Compound; Space group; Case; Theory; Result
PbSnS2; -; (10-10) film, about 8 Å thick ({211} on the underlying cubic axes), with Hg for the outermost Pb; HSE; calculated Eg 0.59 eV
Al8 Cu7 Ir1 O16; P2/m, monoclinic; far pair; Hartree-Fock; net magnetic moment of the simulation cell (spin only) 4 μ_B
(110) Ag1 Cs1 K1 Sb1 surface; Ama2, orthorhombic; 12.8 Å film; HSE; conduction band minimum below the vacuum level 2.66 eV
MgY2Zn3Cd; Cm; -; GGA-PBEsol; volume 20.4 A^3/atom